Computed values

With DFT-PBEsol, we obtain for HfSiO4 (hafnium silicate) (Cmmm, orthorhombic) (+4.5% shear deformation between [010] and [100]) a mean distance to the nearest neighbour of 1.849 Å, a shortest distance from Si to its first shell of neighbours of 1.770 Å and a longest distance from Si to its first shell of neighbours of 1.877 Å.